First-principles data

r²SCAN+rVV10 gives the (1-22) surface of ZrNb2Cl6 (P-1) a surface energy of 0.3 J/m^2.
r2SCAN predicts that the (110) surface plane of GaZn<sub>2</sub>SbN<sub>4</sub> (#31) has a surface energy of 1.3 J/m^2.
r2SCAN predicts that the (331) surface plane of half-Heusler BiIrHf has a surface energy of 1.6 J/m^2.
r2SCAN gives the (100) surface of ZrAl2 (Cmmm) a surface energy of 1.5 J/m^2.
PBEsol predicts that the (310) surface plane of ZnIr<sub>3</sub>Ti<sub>2</sub> (#12) has a surface energy of 2.2 J/m^2.
r2SCAN predicts that the (001) surface of RbB4CN3 (Cmcm) has a surface energy of 0.4 J/m^2.
r2SCAN gives the (10-11) surface of RbTl2I3 (P-3m1) (another cut) a surface energy of 0.2 J/m^2.
r²SCAN+rVV10 predicts that the (10-2) surface of Y4Mg4ON2Se5BrF (P-1) has a surface energy of 0.8 J/m^2.
r2SCAN predicts that the (100) surface of Ge2SeS2 (P21/c) has a surface energy of 0.0 J/m^2.
r²SCAN+rVV10 gives the (11-2) surface of Na3LuBi2Te6 (C2/m) a surface energy of 0.5 J/m^2.
r2SCAN gives the (100) surface plane of Sn<sub>8</sub>HgSr<sub>15</sub>O<sub>32</sub> (#6) a surface energy of 1.0 J/m^2.
r²SCAN+rVV10 gives the (11-2) surface of GdBi7MnGe7Te20 (Cm) a surface energy of 0.4 J/m^2.
LDA predicts that the (0001) surface plane of Ta<sub>4</sub>Er<sub>3</sub>Ho<sub>3</sub>B<sub>20</sub> (#191) has a surface energy of 3.2 J/m^2.
r2SCAN predicts that the (0001) surface of Be11PdSe12 (P321) (remark: perhaps lowered by a distortion) has a surface energy of 0.0 J/m^2.
r2SCAN gives the (10-11) surface plane of TaCu<sub>3</sub>SeS<sub>3</sub> (#160) a surface energy of 0.5 J/m^2.
r²SCAN+rVV10 gives the (101) surface plane of Ta<sub>3</sub>P (#121) a surface energy of 2.8 J/m^2.
r2SCAN predicts that the (2-1-12) surface plane of Ga<sub>6</sub>AuAg<sub>2</sub>Li<sub>3</sub>O<sub>12</sub> (#162) has a surface energy of 0.9 J/m^2.
r²SCAN+rVV10 predicts that the (101) surface plane of Cs<sub>12</sub>H<sub>11</sub>FS<sub>6</sub>Se<sub>4</sub>Te (#6) has a surface energy of 0.2 J/m^2.
r2SCAN gives the (130) surface plane of PbPt<sub>3</sub>Sb<sub>2</sub> (#63) a surface energy of 0.6 J/m^2.
r2SCAN gives the (100) surface of KNa11BiNb3O16 (C2) (remark: perhaps lowered by a distortion) a surface energy of 1.1 J/m^2.
r2SCAN predicts that the (100) surface of TaNiB2 (Pnma) (no spin) has a surface energy of 3.2 J/m^2.
r2SCAN gives the (100) surface plane of Zn<sub>6</sub>TaMg (#225) a surface energy of 1.6 J/m^2.
r²SCAN+rVV10 gives the (113) surface plane of CuAu-ordered GaSb<sub>0.5</sub>As<sub>0.5</sub> a surface energy of 0.8 J/m^2.
r2SCAN gives the (010) surface of FeVO4 (Cmcm) a surface energy of 0.6 J/m^2.